Computed values

Compound & Space group & Case & Functional & Remark & WF [eV] \\
\hline
CuMoO4-III & P-1 & (100) surface, 9.3 Å film & PBEsol & not the ground state & 4.79 \\
HfSe2TaTe2 & C2/m & ultrathin sheet, 1L nanosheet & r2SCAN+D3(BJ) & doubtful & 4.79 \\
Se6VZr2 & - & ultrathin sheet & PBEsol & - & 5.52 \\
Hg2ORb4 (010) & C2/m & 10.6 Å thick layer & BEEF-vdW & - & 2.35 \\
Ga2Ti (001) & I41/amd & 12.1 Å thick layer & HSEsol & - & 4.14 \\
Fe2Ir (001) & Cmcm & 8.0 Å thick layer & PBEsol & not the ground state; doubtful & 5.14 \\
MnN & I4/m & (110) surface, 15.8 Å film & HSE06 & - & 5.57 \\
Pd2S2Y7 (010) & Imm2 & 14.9 Å thick layer & HISS & - & 3.65 \\